First-principles data

With r²SCAN, we obtain for tetragonal CrNb9 (space group P4/mmm) a theoretical band-gap energy of 0.00 eV.

Calculations on tetragonal Li2BaCrO4 (space group I-42m) (up-down-up-down spin configuration) with HSE yield a theoretical band-gap energy of 3.62 eV.

With AM05, we obtain for orthorhombic Zr2IrAu (space group Pmc21) (cell parameters taken from Zr2NiAu) a DOS within ~0.2 eV of EF of 0.642 states/eV per atom.

With HSE, we obtain for tetragonal SnZrGe2O8 (space group P-42m) a theoretical minimum direct band gap of 2.931 eV.